Computed values

| Crystal | System | Theory | Remark | Shortest Al–O bond [Å] | Largest bonded Al–O distance [Å] | Al(surface)-F(adsorbate) bond distance [Å] |
|---|---|---|---|---|---|---|
| bare α-Al2O3(0001) | surface Al atom (bonded to 3 O, and to F of the adsorbate; 0.3 Å above the adsorbate-free surface's top heavy atom; one of 3 alike) beside the adsorbed product of the step WF5* → WF4* + F* (earlier: WF6 dissociates at its bond to F), coverage 0.73 per nm² | r²SCAN+rVV10 | the product may have lower forms | 1.69 | 1.84 | 1.77 |